- monoclinic Cu2NiPt (C2/m): r²SCAN (remark: metallic, and in good metals electrons carry most of the heat) B/G ratio 2.69, longitudinal wave velocity 4.83 km/s, vt 2.41 km/s, average elastic wave velocity vm 2.70 km/s, Debye temperature TD 349 K, κL,min 1.0 W m-1 K-1